Simulation summary

[WC+SOC] intermetallic HfTaInAl (space group P4mm, #99) (remark: doubtful): ⟨v_F⟩ = 3.969 10⁵ m/s